First-principles data

TaNbW₂Ru₄Co₈ (I4mm) / rMS-RPBEl (remark: doubtful: it includes the strain energy of another functional's geometry) / ΔE_mix vs. P4mm TaWRu₂Co₄ and P4mm NbWRu₂Co₄ 0.041 meV per atom